* an O dangling bond (backed by one Si) with added H near the interface of SiO2 on Si(111), 4.2 Å into the amorphous SiO2 from interface 1: DFT (r2SCAN) (remark: one site in one model; shallow levels aren't counted; a lower structure may be missing) Fermi-level-independent charge state within the band gap of Si 0.00 e